Computed values

rock-salt scandium monosulphide, under uniaxial strain of -2.25% in the [001] direction
functional: DFT (r2SCAN)
theoretical density: 3.687 g/cc
mean NN distance: 2.546 Å
shortest Sc–neighbor distance in the first coordination shell: 2.546 Å
longest Sc–X distance (X = first-shell neighbor): 2.610 Å
average transverse strain: 0.225 %
experiment: unstrained ScS (Fm-3m): density 3.59 g/cm³ (pycnometry)

MnTe₂ (manganese ditelluride) (P3̄m1)
functional: r²SCAN+rVV10
theoretical density: 6.527 g/cc
mean NN distance: 2.715 Å
unit-cell parameter a: 3.916 Å
unit-cell parameter c: 5.941 Å
mean bond length between the Te site and its 3 nearest neighbours: 2.715 Å
experiment: MnTe2 (Pa-3): density 6.15 g/cm³ (from lattice constant)

chalcopyrite BeSiP₂
functional: DFT (r2SCAN)
theoretical density: 2.466 g/cc
mean NN distance: 2.194 Å
unit-cell parameter a: 5.115 Å
unit-cell parameter c: 10.20 Å
mean bond length between the Be site and its 4 nearest neighbours: 2.176 Å

V₅Mo₂ (R3̄m)
functional: DFT (r2SCAN)
theoretical density: 7.637 g/cc
mean NN distance: 2.537 Å
unit-cell parameter a: 4.313 Å
unit-cell parameter c: 18.09 Å
mean radius of the first coordination shell around the vanadium site: 2.747 Å

Li₂AuCu₃ (P4/mmm)
functional: DFT (r2SCAN)
theoretical density: 8.393 g/cc
mean NN distance: 2.569 Å
unit-cell parameter a: 3.147 Å
unit-cell parameter c: 8.023 Å
mean bond length between the Li site and its 14 nearest neighbours: 2.750 Å

ZrOsSn (P6̄2m)
functional: DFT (r2SCAN)
theoretical density: 11.45 g/cc
mean NN distance: 2.756 Å
unit-cell parameter a: 6.808 Å
unit-cell parameter c: 4.336 Å
mean bond length between the Sn site and its 9 nearest neighbours: 2.850 Å

BaPbLu₄O₈ (Amm2)
functional: hybrid DFT (HSE06)
theoretical density: 9.365 g/cc
mean NN distance: 2.256 Å
unit-cell parameter a: 11.23 Å
unit cell dimension b: 3.354 Å
unit-cell parameter c: 11.04 Å
avg. distance from Ba to its 6 NNs: 2.700 Å

P₄Se₃ (tetraphosphorus triselenide) (R3̄m)
functional: r²SCAN+rVV10
theoretical density: 4.158 g/cc
mean NN distance: 2.472 Å
unit-cell parameter a: 3.533 Å
unit-cell parameter c: 39.99 Å
mean radius of the first coordination shell around the phosphorus site: 2.495 Å